Computed values

Within LAK on r2SCAN geometries, rhombohedral InGaZnO4 (R3m) with Sb substituting for 25% of the Zn (3.1×10²¹ dopants per cm³) (crystal with Ga and Zn in separate layers, ordered array of neutral dopants, lattice fixed at undoped r2SCAN, site symmetry 1, no SOC) (remark: not checked against measurements; the host is distorted throughout the cell; another form is close in energy, and other methods may prefer it; the valence band edge is ill-defined) is found to have a calculated mean position of the Sb s gap level above E_VBM of 0.930 eV, a calculated bottom of the Sb s level in the gap, above the valence band edge of 0.69 eV, a calculated upper edge of the Sb s impurity band in the gap, above the VBM of 1.09 eV, an occupation of the in-gap Sb s state of 100 % and a Sb s gap level, fraction on Sb of 29 %.